Calculated properties

Compound; Theory; Remark; log10 kf(200 °C) in s⁻¹; log10 kf(300 °C) in s⁻¹; log10 kf(400 °C) in s⁻¹; Base-10 logarithm of the per-site reverse rate constant in s⁻¹ at 300 °C and unit coverages
CH3CH2C(O)CHCCHC* → CH3CHC(O)CHCCHC* + H* on Ru(0001); harmonic transition-state theory on rev-vdW-DF2; this method missed its lab check on barriers; 10.2; 10.7; 11.0; 7.9